crystal, system, functional, remark, result
atomic boron incorporated interstitially just below the (111)-oriented Cu surface, "2.0 B atoms/nm², most stable site 2.15 to 4.3 Å deep", rev-vdW-DF2, -, lowest of the three vibrational frequencies of B (host atoms fixed) 579 cm-1; median of the three boron vibration frequencies in the rigid-lattice approximation 586 cm-1; frozen-host frequency of the hardest of the three vibrational modes of the boron atom 633 cm-1
transition state of boron in-diffusion at the (111) surface of platinum, "2.1 B atoms/nm², between its most stable site on the surface and that up to 2.15 Å deep", rev-vdW-DF2, -, vibrational wavenumber of B in the frozen host (lower of two modes normal to the path) 595 cm-1; upper transverse-mode frequency of boron in the rigid-lattice approximation 757 cm-1
atomic boron incorporated interstitially just below the (110)-oriented Ta surface, "1.6 B atoms/nm², most stable site 2.15 to 4.3 Å deep", rev-vdW-DF2, -, lowest of the three vibrational frequencies of B (host atoms fixed) 574 cm-1; median of the three boron vibration frequencies in the rigid-lattice approximation 584 cm-1; frozen-host frequency of the hardest of the three vibrational modes of the boron atom 815 cm-1
the transition state for diffusion of B into the Co/Si-terminated CoSi(100) surface, "1.3 B atoms/nm², between its most stable site up to 2.15 Å deep and that 2.15 to 4.3 Å deep", rev-vdW-DF2, the saddle leads to a state with a displaced host atom, vibrational wavenumber of B in the frozen host (lower of two modes normal to the path) 577 cm-1; upper transverse-mode frequency of boron in the rigid-lattice approximation 669 cm-1
the transition state for diffusion of B into the stepped Mo(321) surface, "1.8 B atoms/nm², between its most stable site up to 2.15 Å deep and that 2.15 to 4.3 Å deep", rev-vdW-DF2, -, vibrational wavenumber of B in the frozen host (lower of two modes normal to the path) 662 cm-1; upper transverse-mode frequency of boron in the rigid-lattice approximation 737 cm-1
transition state for diffusion of B into the Si-terminated tetragonal MoSi2(112) surface, "1.2 B atoms/nm², between its most stable site up to 2.15 Å deep and that 2.15 to 4.3 Å deep", rev-vdW-DF2, -, vibrational wavenumber of B in the frozen host (lower of two modes normal to the path) 512 cm-1; upper transverse-mode frequency of boron in the rigid-lattice approximation 742 cm-1
subsurface interstitial B under the ferromagnetic Co(0001) surface, "2.1 B atoms/nm², most stable site up to 2.15 Å deep", rev-vdW-DF2, -, lowest of the three vibrational frequencies of B (host atoms fixed) 406 cm-1; median of the three boron vibration frequencies in the rigid-lattice approximation 443 cm-1; frozen-host frequency of the hardest of the three vibrational modes of the boron atom 659 cm-1
subsurface B interstitial at the Al-terminated θ-CuAl₂(001) surface, "1.4 B atoms/nm², most stable site up to 2.15 Å deep", rev-vdW-DF2, -, lowest of the three vibrational frequencies of B (host atoms fixed) 412 cm-1; median of the three boron vibration frequencies in the rigid-lattice approximation 433 cm-1; frozen-host frequency of the hardest of the three vibrational modes of the boron atom 558 cm-1
TS geometry for migration of atomic boron into the NiSi(111) surface terminated by both Ni and Si, "axes b < a < c, 1.3 B atoms/nm², between its most stable site on the surface and that up to 2.15 Å deep", rev-vdW-DF2, -, vibrational wavenumber of B in the frozen host (lower of two modes normal to the path) 520 cm-1; upper transverse-mode frequency of boron in the rigid-lattice approximation 699 cm-1
transition state for B diffusion into Al-terminated RuAl(100), "1.4 B atoms/nm², between its most stable site up to 2.15 Å deep and that 2.15 to 4.3 Å deep", rev-vdW-DF2, -, vibrational wavenumber of B in the frozen host (lower of two modes normal to the path) 425 cm-1; upper transverse-mode frequency of boron in the rigid-lattice approximation 933 cm-1
transition state for B diffusion into Al-terminated Al₃Ta(110), "1.4 B atoms/nm², between its most stable site up to 2.15 Å deep and that 2.15 to 5 Å deep", rev-vdW-DF2, -, vibrational wavenumber of B in the frozen host (lower of two modes normal to the path) 496 cm-1; upper transverse-mode frequency of boron in the rigid-lattice approximation 804 cm-1
atomic boron incorporated interstitially just below the (0001)-oriented Ru surface, "1.7 B atoms/nm², most stable site up to 2.15 Å deep", rev-vdW-DF2, -, lowest of the three vibrational frequencies of B (host atoms fixed) 382 cm-1; median of the three boron vibration frequencies in the rigid-lattice approximation 466 cm-1; frozen-host frequency of the hardest of the three vibrational modes of the boron atom 696 cm-1